First-principles data

Al8SbP7 (space group F-43m, cubic) by derived from HSE06, and from the study of doping limits (r²SCAN, against HSE06's band edges) → energy span from the hole-doping limit to the electron-doping limit 2.90 eV